{"compound": "glassy SiBC:H (12 at.% Si, 10 at.% B, 46 at.% C and 32 at.% H, 2.359 g/cm3)", "method": "r²SCAN+rVV10", "remark": "a learned potential made the glass", "electronic contribution to the dielectric constant": 6.90, "static dielectric constant": 9.42}
{"compound": "glassy GeSiAsSe (atomic ratio Ge:Si:As:Se = 19:22:29:30)", "method": "r²SCAN+rVV10", "remark": "a learned potential made the glass", "electronic contribution to the dielectric constant": 11.0, "static dielectric constant": 17.1}
{"compound": "glassy Hf25.5Al6.5Si2.4O65.6", "method": "r²SCAN+rVV10", "remark": "a learned potential made the glass", "electronic contribution to the dielectric constant": 4.04, "static dielectric constant": 18.0}
{"compound": "glassy La26Hf9.8Zr1.9O62.3", "method": "r²SCAN+rVV10", "remark": "a learned potential made the glass", "electronic contribution to the dielectric constant": 4.29, "static dielectric constant": 25.4}
{"compound": "glassy LaAlO3", "method": "r²SCAN+rVV10", "remark": "a learned potential made the glass", "electronic contribution to the dielectric constant": 3.59, "static dielectric constant": 18.5}
{"compound": "glassy Si27Sr9.5O63.5", "method": "r²SCAN+rVV10", "remark": "a learned potential made the glass", "electronic contribution to the dielectric constant": 2.44, "static dielectric constant": 6.66}
{"compound": "glassy GeAsTe (atomic ratio Ge:As:Te = 22:31:47)", "method": "r²SCAN+rVV10", "remark": "a learned potential made the glass", "electronic contribution to the dielectric constant": 15.2, "static dielectric constant": 24.8}
{"compound": "glassy Si23.9Al7.4B3.9O64.8", "method": "r²SCAN+rVV10", "remark": "a learned potential made the glass", "electronic contribution to the dielectric constant": 2.21, "static dielectric constant": 4.23}